Pb8S2Se5Te in I4/mmm
functional: MS1
remark: doubtful: it includes the strain energy of another functional's geometry
ΔHf: -0.46 eV/atom

Mo2ReSe8W in Pm
functional: rVV10
ΔHf: -0.41 eV/atom

CaPtZn2 in R3m
functional: PET-OMat-S (machine-learned potential)
ΔHf: -0.57 eV/atom

Ge7Ti4Zn in I-4m2
functional: HSE06
ΔHf: -0.43 eV/atom

BaS6SnSr4 in C2/m
functional: PET-MAD-S 1.6 (machine-learned potential)
ΔHf: -2.13 eV/atom

SbSe2 in R-3m
functional: r2SCAN-L
remark: doubtful: it includes the strain energy of another functional's geometry
ΔHf: -0.16 eV/atom

Ta3Zr3GaBi2 in P-62m
functional: LDA
remark: doubtful: the cell's symmetry or starting geometry may have kept it from a lower structure
ΔHf: -0.15 eV/atom

ordered Sn0.5Si0.25Ge0.25 in P6_3mc
functional: OFR2
remark: doubtful: it includes the strain energy of another functional's geometry
ΔHf: 0.07 eV/atom